orthorhombic nickel phosphide (NiP) [Pbca] was studied in r2SCAN, where its L* value equals 77, its CIELAB red-green coordinate a* equals 2, its CIELAB yellow-blue coordinate b* equals 3 and its chroma (C*_ab) equals 3.
Ca3Ir2As3 [Cmcm] was studied in r2SCAN, where its total DOS at the Fermi energy calculated with SOC equals 0.47 per eV per atom.